Computed values

We ran LDA+U on MnPdPtO6 [P312] (remark: doubtful: it includes the strain energy of another functional's geometry) and found that its ΔE$_{mix}$ vs. P$\bar{3}$1m MnPd$_{2}$O$_{6}$ and P$\bar{3}$1m MnPt$_{2}$O$_{6}$ is -4.688 meV/atom.